Task: estimate the PBEsol result for the (101̄0) face of CoNi [R3̄m] (film 4.9 angstroms in thickness).
Answer: density of states N(E) averaged over approximately EF ± 0.2 eV 1.394 states/eV per atom, electron spin polarization in an energy window around EF -76.87 % and maximum local spin moment 1.830 μ_B

Q: What does PBE+D3(BJ) give for HfSnSe₂Te₂ [Pm]?
A: The density of states N(E) averaged over approximately EF ± 0.2 eV is 0.277 states/eV per atom.

Q: What does WC give for ordered NiGe₀.₅Si₀.₅ [P2₁/m]?
A: The density of states N(E) averaged over approximately EF ± 0.2 eV is 0.288 states/eV per atom.

Q: What does PBEsol give for the (100) face of Co₂InSb [C2/m] (film 18.1 angstroms in thickness)?
A: The density of states N(E) averaged over approximately EF ± 0.2 eV is 0.898 states/eV per atom.

Task: estimate the PBEsol result for the (110) surface of HfTiN2 [P4/mmm] (4.4 Å film).
Answer: density of states N(E) averaged over approximately EF ± 0.2 eV 0.524 states/eV per atom

Task: estimate the PBEsol result for HfCd [P4/nmm].
Answer: density of states N(E) averaged over approximately EF ± 0.2 eV 0.579 states/eV per atom

Q: What does PBEsol give for the (101̄0) face of CoCu [P6₃/mmc] (film 8.6 angstroms in thickness)?
A: The density of states N(E) averaged over approximately EF ± 0.2 eV is 1.015 states/eV per atom, the electron spin polarization in an energy window around EF is -69.13 % and the maximum local spin moment is 1.682 μ_B.

Q: What does PBEsol give for PtNiSi₂ [P4mm]?
A: The density of states N(E) averaged over approximately EF ± 0.2 eV is 0.254 states/eV per atom and the mean Fermi velocity ⟨vF⟩ is 5.726 10⁵ m/s.